DFT results

With PBEsol, we obtain for BaMg₂Ag₃ (space group P4/mmm, #123) an atomic volume of 22 A^3/atom.